DFT results

With DFT-PBEsol, we obtain for Co<sub>3</sub>Si (P6<sub>3</sub>/mmc, No. 194) (+3% strain along the [1-100] axis, no transverse cell relaxation) an average DOS within approximately ±0.2 eV of the Fermi level of 1.209 states/eV per atom, a strain-induced change in total energy of 12.51 meV per atom and an applied uniaxial stress (σ > 0 for tension) of 12.52 GPa.
Calculations on Cr3Si-type Nb<sub>3</sub>Si (+0.8% uniaxial deformation along [001]) with hybrid DFT (HSE06) yield an average DOS within approximately ±0.2 eV of the Fermi level of 0.848 states/eV per atom.
Calculations on CrCo7 (P4/mmm) with DFT (r2SCAN) yield an average DOS within approximately ±0.2 eV of the Fermi level of 0.870 states/eV per atom, a spin polarization near the Fermi level of 4.27 % and a largest single-site spin moment (m<sub>max</sub>) of 2.564 μ_B.
With DFT-PBEsol, we obtain for Ni<sub>2</sub>Rh<sub>5</sub>Re (I4/mmm, No. 139) (at p = 16 GPa) an average DOS within approximately ±0.2 eV of the Fermi level of 1.168 states/eV per atom and a largest single-site spin moment (m<sub>max</sub>) of 0.000 μ_B.
Calculations on InB<sub>3</sub>P<sub>3</sub>As (Cm, No. 8) (at p = 6 GPa) with DFT-PBEsol yield an average DOS within approximately ±0.2 eV of the Fermi level of 0.083 states/eV per atom.
Calculations on Pd<sub>2</sub>NpSi<sub>2</sub> (I4/mmm, No. 139) (+1.2% (110) biaxial strain) with r2SCAN-L (remark: not the ground state) yield an average DOS within approximately ±0.2 eV of the Fermi level of 0.859 states/eV per atom, a spin polarization near the Fermi level of 23.77 % and a largest single-site spin moment (m<sub>max</sub>) of 3.643 μ_B.
Calculations on CoPtFe<sub>5</sub>Mn (Amm2, No. 38) (at p = 2.5 GPa) with WC yield an average DOS within approximately ±0.2 eV of the Fermi level of 0.895 states/eV per atom, a spin polarization near the Fermi level of 9.89 % and a largest single-site spin moment (m<sub>max</sub>) of 2.686 μ_B.
With DFT (LDA), we obtain for AlNiW (Cmmm, No. 65) an average DOS within approximately ±0.2 eV of the Fermi level of 0.635 states/eV per atom.
With vdW-DF3-opt2, we obtain for SnZrS<sub>2</sub>Se<sub>2</sub> (C2/m, No. 12) an average DOS within approximately ±0.2 eV of the Fermi level of 0.208 states/eV per atom.
With OFR2, we obtain for In<sub>2</sub>CAt<sub>2</sub> (P-3m1, No. 164) an average DOS within approximately ±0.2 eV of the Fermi level of 0.346 states/eV per atom.
With DFT-PBEsol, we obtain for 1T-palladium diselenide an average DOS within approximately ±0.2 eV of the Fermi level of 0.418 states/eV per atom and an average band velocity magnitude at E<sub>F</sub> of 5.872 10⁵ m/s.
With DFT (r2SCAN), we obtain for IrV<sub>4</sub>Nb (F-43m, No. 216) an average DOS within approximately ±0.2 eV of the Fermi level of 1.227 states/eV per atom.